Simulation summary

cubic C (Fd-3m, No. 227), Cl_C defect, charge -1, spin 1, about C2v symmetry, nucleus: C with 4 C at 1.53 to 1.59 Å, 3.7 Å from the atom with the most spin, mean of 2 alike | HSE06 | isotropic ¹³C hyperfine coupling a 15.2 MHz | axial ¹³C hyperfine coupling b (A∥ = a + 2b) 0.53 MHz | net spin on the atom (in its Voronoi cell) 0.012 electrons | net s spin on the atom (in its PAW sphere) 0.004 electrons | net p spin on the atom (in its PAW sphere) 0.003 electrons
amorphous fluorinated silicon oxide (SiOF) with 7 at.% fluorine (simulation cell Si36F8O68), reaction Si-O + H2O → Si-OH + H-O of one molecule with one Si-O bond, for one representative 1.63 Å Si–O bond, attacked Si coordinated by 4 O, leaving O by 2 Si, Si–O–Si angle 130° | PBE0-D3(BJ) on r2SCAN+rVV10 geometries (remark: the glass is a bond-switching model) | calculated gap of the cell at Γ (before the molecule comes) 8.47 eV | calculated gap of the cell at Γ (with the molecule beside it, before it reacts) 8.20 eV | calculated gap of the cell at Γ (at the transition state) 8.37 eV | calculated gap of the cell at Γ (in the product) 8.09 eV
gaseous InH(NMe2), name: (dimethylamido)hydridoindium | binary-encounter-Bethe (BEB) theory on Hartree-Fock orbitals with an ωB97M-V threshold (remark: not checked against measurements) | total electron-impact ionization cross section at 50 eV 11.8 Å² | total electron-impact ionization cross section at 70 eV 12.5 Å² | total electron-impact ionization cross section at 100 eV 12.2 Å² | total electron-impact ionization cross section at 200 eV 9.80 Å² | total electron-impact ionization cross section at 500 eV 5.89 Å² | total electron-impact ionization cross section at 1000 eV 3.62 Å²
RhAl (Pm-3m), off-center C on Al's site | RPBE (remark: it's magnetic in only some functionals) | local magnetic moment of the C defect atom along the cell's 0.31 μB
gas-phase dissociation InEt2(hmds)⁻ → InEt2 + hmds⁻, hmds: bis(trimethylsilyl)amido | ωB97M-V//ωB97X-D3(BJ) (remark: not checked against measurements) | dissociation energy at 0 K 1.75 eV
cubic MgO (Fm-3m, No. 225), S_O defect, spin state with total moment 0 μB for defect charge +4 and 1 μB for defect charge +3 | HISS (remark: a lower electronic state was found; one charge is never the lowest (negative U); an unsure charge correction; one vibration describes it poorly; such values missed their lab check) | Huang Rhys factor (charge +4, from the geometry of charge +3) 86 | effective phonon energy (charge +4, along the +4/+3 configuration coordinate) 42 meV | Huang Rhys factor (charge +3, from the geometry of charge +4) 110 | effective phonon energy (charge +3, along the +4/+3 configuration coordinate) 26 meV | emission width at 0 K (electron capture at charge +4) 0.65 eV
3C-SiC (F-43m), interstitial Cu, in the growth that favours it most, with chemical potentials relative to the elements of 0 eV for Cu | r2SCAN with HSE06 band edges (remark: a lower state may be missing; not checked against measurements) | formation energy with Fermi level at valence band top (charge +1) 3.12 eV | formation energy with Fermi level in mid gap 4.23 eV
polar Pca2₁ phase of ZrO2 with 3.12 cat.% Ce, unstressed, one Zr31CeO64 SQS, uniform polarization inversion, polar → tetragonal → reversed polar | HSE06 on r2SCAN+rVV10 geometries (remark: not checked against measurements) | switching barrier 35.9 meV per formula unit